Simulation summary

Q: What does r2SCAN+rVV10 on r2SCAN geometries give for the recoil ejection of SiF from the surface of H-terminated Si(110) (initially one H per surface Si) with 2.4 H atoms per nm² replaced by F (kick along the outward normal to the group SiF as a whole, which has 3 Si-Si bonds to the surface and whose Si lies 1.31 Å below the highest atom, 1.25 nm² cell at 0 K) (remark: the same calculation in r2SCAN missed its lab check on differences between elements' cohesive energies)?
A: The energy to remove a neutral SiF fragment to infinity without any relaxation is 6.79 eV.

Task: estimate the RPBE on r2SCAN geometries result for the recoil ejection of O from the surface of clean Al(110) surface after addition of 26.7 O/nm² (kick along the outward normal to the O atom, which has 2 O-Al bonds to the surface and is outermost, 0.90 nm² cell at 0 K) (remark: the same calculation in r2SCAN missed its lab check on differences between elements' cohesive energies).
Answer: energy to remove a neutral O atom to infinity without relaxation 8.38 eV

Q: What does r2SCAN+rVV10 on r2SCAN geometries give for the recoil ejection of F from the surface of fluorinated monoclinic HfO2(-111), with 18.3 F per nm² (kick 25° from the outward normal at a random open azimuth to the F atom, which has 1 F-Hf bond to the surface and is outermost, 1.31 nm² cell at 0 K) (remark: not checked against measurements)?
A: The energy to remove a neutral F atom to infinity without relaxation is 7.22 eV.

Q: What does DFT (r2SCAN) give for the recoil ejection of Si(OH)2 from the surface of bare α-quartz SiO<sub>2</sub>(0001) surface, its dangling bonds closed by Si–O–Si bridges, with HF added (4.9 per nm²) (kick along the outward normal to the group Si(OH)2 as a whole, which has 2 Si-O bonds to the surface and whose Si lies 1.32 Å below the highest atom, 1.44 nm² cell at 0 K) (remark: not checked against measurements)?
A: The energy to remove a neutral Si(OH)<sub>2</sub> fragment to infinity without any relaxation is 11.52 eV.